hcp Hf [P63/mmc] by WC -> N(E) within ~0.2 eV of EF 0.798 states/eV per atom